[HSE06] Al4 Cr1 Ru5 [P4/mmm]: electronic DOS in a window of about ±0.2 eV centered on the Fermi energy = 0.540 states/eV per atom, spin polarization near the Fermi level = 20.57 %, largest local magnetic moment (spin contribution) = 2.746 μ_B
[PBEsol] Mg1 Rh4 Ti1 Zn2 [P4/mmm], V_Zn⁰ defect (site 2 of 2), 32-atom cell, from the pure elements: formation energy = 3.14 eV
[MACE-MPA-0 (machine-learned potential)] La1 Ni2 Si2 [P4/nmm], V_La⁰ defect, 30-atom cell, from the pure elements: formation energy = 4.35 eV
[WC] ordered NaNbSe1.5S0.5 [P3m1], (11-20) surface plane, 3.5 Å film: work function = 3.87 eV
[HSE06] Br2 Pb2 S1 [Cmcm]: calculated minimum vertical band gap = 2.639 eV
[GW (G0W0 from HSE06)] ordered Cs1.5K0.5S [P-4m2]: calculated largest Eg near the Fermi energy = 3.465 eV, calculated highest occupied to lowest unoccupied eigenvalue gap = 3.465 eV
[PBEsol+D3] As1 Br6 K1 Li2 [R-3], (11-20) surface plane, 13.4 Å film (remark: doubtful: it includes the strain energy of another functional's geometry): γ_surf = 0.31 J/m²
[r2SCAN] Na4AgI5 [R-3m], neutral Na vacancy (site 2 of 2), 30-atom cell: mean radial displacement of the defect's first coordination shell (positive outward) = 0.067 Å, maximum host-atom displacement = 0.194 Å
[LDA] B1 Mg2 [C2/m], (010) surface plane, 9.4 Å film (remark: doubtful): electronic DOS in a window of about ±0.2 eV centered on the Fermi energy = 0.330 states/eV per atom
[HISS] Ca1 La4 Te5 [I4/mmm], (001) surface plane, 16.0 Å film (remark: doubtful: it includes the strain energy of another functional's geometry): γ_surf = 0.37 J/m²
[PBEsol] BaGa4O7 [Pmn21], Pb substituting for Ga (site 2 of 2), 1 in 16: total spin moment ms of the cell = 1 μ_B, largest local magnetic moment (spin contribution) = 0.271 μ_B
[r2SCAN] In1 La5 O12 Sc2 [P1]: CBM effective mass = 0.63 mₑ